DFT-PBE gives Rb4Au7Sn2 (R-3m) a density of 7.88 g/cm^3, an E_hull (compound itself excluded from the hull) of -62 meV/atom, an E_coh of 2.72 eV atom⁻¹ and an electronic density of states at the Fermi level N(E_F) of 0.29 per eV per atom.
DFT-r2SCAN gives double perovskite Sr2CrOsO6 (R-3) a density of 7.19 g/cm^3, an E_hull (compound itself excluded from the hull) of -79 meV/atom and an E_coh of 5.65 eV atom⁻¹.
r2SCAN+rVV10 predicts that Tl2AgBS3 (R3) has a density of 5.63 g/cm^3, an E_hull (compound itself excluded from the hull) of 72 meV/atom and an E_coh of 3.71 eV atom⁻¹.
r2SCAN+rVV10 gives Rb2LuInBr6 (P21) a density of 4.39 g/cm^3, an E_hull (compound itself excluded from the hull) of 21 meV/atom and an E_coh of 3.56 eV atom⁻¹.
DFT-r2SCAN predicts that PtSnF8 (C2/c) has a density of 5.74 g/cm^3, an E_hull (compound itself excluded from the hull) of 19 meV/atom and an E_coh of 3.61 eV atom⁻¹.
r2SCAN+U+rVV10 predicts that KFeCl3 (Pnma) has a density of 2.89 g/cm^3 and an E_hull (compound itself excluded from the hull) of -33 meV/atom.
r2SCAN+rVV10 gives Gd2NBr2 (P3m1) a density of 7.03 g/cm^3, an E_hull (compound itself excluded from the hull) of -9 meV/atom, an E_coh of 5.20 eV atom⁻¹ and an electronic density of states at the Fermi level N(E_F) of 0.15 per eV per atom.
DFT-r2SCAN gives K2MgPuO6 (Fm-3m) a density of 5.42 g/cm^3, an E_coh of 4.61 eV atom⁻¹ and an electronic density of states at the Fermi level N(E_F) of 0.652 per eV per atom.
DFT-r2SCAN gives Na11Bi4 (Pm) a density of 3.74 g/cm^3, an E_coh of 1.85 eV atom⁻¹ and an electronic density of states at the Fermi level N(E_F) of 0.55 per eV per atom.
DFT-r2SCAN gives NaBa2Ta3O10 (I-4m2) a density of 6.98 g/cm^3, an E_hull (compound itself excluded from the hull) of 36 meV/atom and an E_coh of 6.73 eV atom⁻¹.
When Te3Cl2 (P21/c) is measured, the density is 4.9 g/cm³ (pycnometry). r2SCAN+D4 predicts that Te3Cl2 (P21/c) has a density of 4.38 g/cm^3 and an E_hull (compound itself excluded from the hull) of 44 meV/atom.
rev-vdW-DF2 gives zirconium nitride fluoride (P3m1) a density of 4.50 g/cm^3.
r2SCAN+rVV10 gives KCuSiAs2 (I-4m2) a density of 4.40 g/cm^3, an E_hull (compound itself excluded from the hull) of 86 meV/atom, an E_coh of 3.45 eV atom⁻¹ and an electronic density of states at the Fermi level N(E_F) of 0.20 per eV per atom.
DFT-r2SCAN predicts that Ag2ScVS4 (C2/m) has a density of 4.31 g/cm^3, an E_hull (compound itself excluded from the hull) of 38 meV/atom and an E_coh of 4.37 eV atom⁻¹.
DFT-PBE gives full-Heusler Ru2TiSn a density of 9.82 g/cm^3, an E_coh of 6.04 eV atom⁻¹ and an electronic density of states at the Fermi level N(E_F) of 0.04 per eV per atom.
DFT-PBE predicts that Mg2TeS (Pna2_1) has a density of 3.07 g/cm^3, an E_hull (compound itself excluded from the hull) of 24 meV/atom and an E_coh of 3.26 eV atom⁻¹.
Measurements on Na2O (Fm-3m) find a density of 2.36 g/cm³ and a cohesive energy of 3.03 eV per atom (heats of formation). DFT-r2SCAN gives sodium oxide (Pnma) a density of 2.16 g/cm^3, an E_hull (compound itself excluded from the hull) of 88 meV/atom and an E_coh of 2.93 eV atom⁻¹.
DFT-PBE predicts that Ta3OsB3 (Cmcm) has a density of 15.25 g/cm^3, an E_hull (compound itself excluded from the hull) of 48 meV/atom, an E_coh of 8.02 eV atom⁻¹ and an electronic density of states at the Fermi level N(E_F) of 0.36 per eV per atom.
DFT-r2SCAN predicts that BaFe2OSe2 (Pmmn) has a density of 5.16 g/cm^3, an E_hull (compound itself excluded from the hull) of 21 meV/atom and an E_coh of 4.61 eV atom⁻¹.
r2SCAN+rVV10 gives MgCdSe2 (Cmmm) a density of 4.30 g/cm^3, an E_hull (compound itself excluded from the hull) of 56 meV/atom and an E_coh of 3.18 eV atom⁻¹.
DFT-r2SCAN gives CaAcF5 (P4/mmm) a density of 6.39 g/cm^3, an E_hull (compound itself excluded from the hull) of 49 meV/atom and an E_coh of 5.82 eV atom⁻¹.
DFT-r2SCAN gives LaEuHf2N4 (R-3m) a density of 10.44 g/cm^3, an E_hull (compound itself excluded from the hull) of 3 meV/atom, an E_coh of 6.52 eV atom⁻¹ and an electronic density of states at the Fermi level N(E_F) of 0.44 per eV per atom.
DFT-r2SCAN gives RuOsTe4 (P2_1/c) a density of 9.96 g/cm^3, an E_hull (compound itself excluded from the hull) of 12 meV/atom and an E_coh of 4.18 eV atom⁻¹.
r2SCAN+rVV10 predicts that K2Na2PdH4 (I4/mmm) has a density of 2.49 g/cm^3, an E_coh of 2.27 eV atom⁻¹ and an electronic density of states at the Fermi level N(E_F) of 0.038 per eV per atom.
DFT-r2SCAN gives BaHgTl (P6_3/mmc) a density of 9.04 g/cm^3, an E_hull (compound itself excluded from the hull) of -1 meV/atom, an E_coh of 2.08 eV atom⁻¹ and an electronic density of states at the Fermi level N(E_F) of 0.23 per eV per atom.
r2SCAN+rVV10 predicts that B12Bi (R-3m) (spin-paired calculation) has a density of 4.36 g/cm^3 and an E_coh of 5.90 eV atom⁻¹.
DFT-PBE gives Cu3Si2S6 (P1) (spin-paired calculation) a density of 3.50 g/cm^3, an E_coh of 3.90 eV atom⁻¹ and an electronic density of states at the Fermi level N(E_F) of 0.71 per eV per atom.
DFT-r2SCAN gives rock-salt tantalum monoxide a density of 14.70 g/cm^3, an E_hull (compound itself excluded from the hull) of 1219 meV/atom, an E_coh of 6.36 eV atom⁻¹ and an electronic density of states at the Fermi level N(E_F) of 0.61 per eV per atom.
In the lab, KCaF3 (Pnma) shows a density of 2.67 g/cm³ (single crystal, laser host, lightly Yb-doped). DFT-r2SCAN gives cubic perovskite potassium calcium fluoride a density of 2.63 g/cm^3, an E_hull (compound itself excluded from the hull) of 30 meV/atom and an E_coh of 4.80 eV atom⁻¹.
DFT-PBE gives ZrNi12B6 (R-3m) a density of 7.60 g/cm^3, an E_hull (compound itself excluded from the hull) of 57 meV/atom, an E_coh of 5.63 eV atom⁻¹ and an electronic density of states at the Fermi level N(E_F) of 0.58 per eV per atom.
As measured, CaO2 (I4/mmm) has a density of 3.23 g/cm³. DFT-r2SCAN gives calcium peroxide (I4/mmm) a density of 3.33 g/cm^3, an E_hull (compound itself excluded from the hull) of 76 meV/atom and an E_coh of 4.67 eV atom⁻¹.
DFT-r2SCAN gives Sr2FeInO5 (Ima2) a density of 5.34 g/cm^3, an E_hull (compound itself excluded from the hull) of 28 meV/atom and an E_coh of 5.15 eV atom⁻¹.